Simulation summary

formula; space group; method; electron band mass [m_e]
RbMg4As3; P4/mmm; PBEsol+D3(BJ); 0.37